Computed values

We ran rev-vdW-DF2 on Br2Pb (Cmce) (biaxial ε∥ = +1%, (001) plane) and found that its E_strain is 0.554 meV/atom and its ⟨σ∥⟩ (tension positive) is 0.276 GPa.
We ran CHGNet 0.3.0 (machine-learned potential) on Sc2GaAlN4 (Cm) (-4.5% biaxial strain in the (001) plane) and found that its E_strain is 35.49 meV/atom and its ⟨σ∥⟩ (tension positive) is -8.986 GPa.
When PdAu (R-3m) (-0.5% biaxial strain in the (0001) plane) is calculated with EAM (force field), the E_strain is 0.572 meV/atom and the ⟨σ∥⟩ (tension positive) is -1.163 GPa.
When GaInN2 (P3m1) (-1% axial strain in the [0001] direction) is calculated with PET-OMAD-S (machine-learned potential), the E_strain is 1.058 meV/atom and the applied uniaxial stress (σ > 0 for tension) is -2.476 GPa.
When chalcopyrite CuGaSe2 (biaxial ε∥ = -1.6%, (001) plane) is calculated with LDA, the E_strain is 3.181 meV/atom and the ⟨σ∥⟩ (tension positive) is -1.536 GPa.
We ran PET-OMAD-S+D3(BJ) (machine-learned potential) on demicheleite-(I) (BiIS) (Pnma) (+1.5% axial strain in the [010] direction) and found that its E_strain is 0.621 meV/atom and its applied uniaxial stress (σ > 0 for tension) is 0.485 GPa.
We ran PET-OMat-S (machine-learned potential) on CHfN2Ti2 (P3m1) (biaxial ε∥ = -1.2%, (0001) plane) and found that its E_strain is 5.006 meV/atom and its ⟨σ∥⟩ (tension positive) is -6.271 GPa.
We ran PET-OMAD-S (machine-learned potential) on MgSe2Zn (P3m1) (biaxial ε∥ = +1.6%, (0001) plane) and found that its E_strain is 3.524 meV/atom and its ⟨σ∥⟩ (tension positive) is 1.402 GPa.
When HgCd3S2Se2 (P3m1) (+2% biaxial strain in the (0001) plane) is calculated with PBEsol, the E_strain is 5.435 meV/atom and the ⟨σ∥⟩ (tension positive) is 1.728 GPa.
We ran LDA on K2NbO6Ta (P4/mmm) (+3.6% shear, axes [001] and [100]) and found that its E_strain is 4.905 meV/atom and its shear stress τ is 3.555 GPa.
When Pb2S6Ti (P-3m1) ((0001) biaxial strain, ε∥ = +1.5%, ε⊥ = 0) is calculated with PBE+D3(BJ), the E_strain is 4.059 meV/atom and the ⟨σ∥⟩ (tension positive) is 2.006 GPa.
When a 2D form of CdMoO6Se (both in-plane lattice constants changed by +0.5%) is calculated with LDA, the E_strain is 0.351 meV/atom and the mean in-plane 2D stress (positive = tensile) is 0.755 N/m.
When In4YSc3N8 (P3m1) (-3% biaxial strain in the (11-20) plane) is calculated with SevenNet-0 (machine-learned potential), the E_strain is 11.78 meV/atom and the ⟨σ∥⟩ (tension positive) is -3.696 GPa.
When BrCl2CsPb perovskite (P4/mmm) (-1% axial strain in the [100] direction) is calculated with SevenNet-l3i5 (machine-learned potential), the E_strain is 0.545 meV/atom and the applied uniaxial stress (σ > 0 for tension) is -0.448 GPa.
When TiSiC2 (P3m1) (+2% biaxial strain in the (0001) plane) is calculated with r2SCAN, the E_strain is 11.27 meV/atom and the ⟨σ∥⟩ (tension positive) is 7.457 GPa.
We ran PET-MAD-S 1.6 (machine-learned potential) on Li2TaNbO6 (R3) (-1.2% biaxial strain in the (0001) plane) and found that its E_strain is 3.452 meV/atom and its ⟨σ∥⟩ (tension positive) is -4.178 GPa.
We ran CHGNet 0.3.0 (machine-learned potential) on AsGa2Sb (R3m) (+4.5% axial strain in the [0001] direction) and found that its E_strain is 4.624 meV/atom and its applied uniaxial stress (σ > 0 for tension) is 1.241 GPa.
When rock salt OZn (biaxial ε∥ = -3%, (110) plane) is calculated with PBE, the E_strain is 16.37 meV/atom and the ⟨σ∥⟩ (tension positive) is -8.498 GPa.
When Au6GeSn (Pmm2) (biaxial ε∥ = -1.6%, (001) plane) is calculated with PET-MAD-S 1.6 (machine-learned potential) (remark: doubtful: it relaxed to a cell whose proportions differ from the given one's by over 8%), the E_strain is 2.546 meV/atom and the ⟨σ∥⟩ (tension positive) is -1.477 GPa.
We ran PET-OMAD-S (machine-learned potential) on HfO4Sn (Cmmm) (biaxial ε∥ = +3%, (001) plane) and found that its E_strain is 21.23 meV/atom and its ⟨σ∥⟩ (tension positive) is 8.789 GPa.
We ran PET-OMAD-S (machine-learned potential) on CoGe2Ni (Pmn21) (biaxial ε∥ = +1%, (001) plane) and found that its E_strain is 1.520 meV/atom and its ⟨σ∥⟩ (tension positive) is 1.886 GPa.
When a sheet of PbGeCTe (-1% biaxial strain in its plane) is calculated with PBEsol, the E_strain is 3.947 meV/atom and the mean in-plane 2D stress (positive = tensile) is -2.688 N/m.
We ran PBE on a 2D form of MoS2 (uniaxial strain of -1.6% in the sheet plane, transverse to the shortest primitive vector) and found that its E_strain is 3.149 meV/atom and its uniaxial stress (tension positive) is -2.053 N/m.
When CaMg2Sb2 (P-3m1) (-0.5% axial strain in the [11-20] direction) is calculated with PBE, the E_strain is 0.152 meV/atom and the applied uniaxial stress (σ > 0 for tension) is -0.327 GPa.